{"compound": "tetragonal CoIrNb2Si2", "space_group": "No. 115", "method": "hybrid DFT (HSE06)", "lattice constant a [Å]": 4.042, "lattice constant c [Å]": 11.55, "density [g/cm³]": 8.674, "mean distance to the nearest neighbour [Å]": 2.464}